DFT results

Compound; Case; Theory; Theoretical bandgap energy [eV]
CuI (copper(I) iodide); 2D form; GGA-PBEsol; 2.11